First-principles data

As1 Sc1 Sn1 Ta1 in Pmmn by DFT (r2SCAN) => E_f -0.5 eV/atom
Cr1 Sb2 W1 in P-6m2 by rSCAN (remark: not the ground state; doubtful: it relaxed to a cell whose proportions differ from the given one's by over 8%) => E_f 0.4 eV/atom
PbAl2HfO6 in R32 by DFT (PBE) => E_f -2.5 eV/atom
Cd1 O3 Pb1 Zn1 in P4mm by DFT (LDA) (remark: doubtful: it includes the strain energy of another functional's geometry) => E_f -1.0 eV/atom
Ba3 Ca1 O1 Sb2 in P4/mmm by DFT (PBEsol) => E_f -1.2 eV/atom
L10 PtZn by DFT (PBE) => E_f -0.6 eV/atom
Nb2O5 in Pbam by DFT (LDA) => E_f -2.9 eV/atom [lab value: Nb2O5 (phase not stated): formation enthalpy -1896.5 kJ/mol]
Cu2ZrSiO6 in R3 by MACE-MPA-0 (machine-learned potential) => E_f -2.0 eV/atom
Be4 O7 Te1 in F-43m by PBE+D3(BJ) => E_f -2.2 eV/atom
Fe2 Ni1 O3 in C2/m by PBE+U => E_f -1.4 eV/atom
MnSn2 in Fddd by DFT (PBEsol) (remark: not the ground state; doubtful: it includes the strain energy of another functional's geometry) => E_f 0.0 eV/atom [lab value: MnSn2 (tetragonal, I4/mcm): formation enthalpy -27.4 kJ/mol (298 K)]
ZnZrCSe in P3m1 by PET-OMAD-S+D3(BJ) (machine-learned potential) => E_f 0.2 eV/atom
In1 N2 Y1 in P3m1 by DFT (r2SCAN) => E_f -1.0 eV/atom
As3 B1 Ga6 Sb4 in R3m by DFT (PBE) => E_f -0.1 eV/atom
Sr2YInSe5 in Cmc21 by DFT (PBEsol) => E_f -1.6 eV/atom
Ge1 Si1 Ti1 Zr1 in Pm by DFT (PBE) (remark: doubtful: it includes the strain energy of another functional's geometry) => E_f -0.7 eV/atom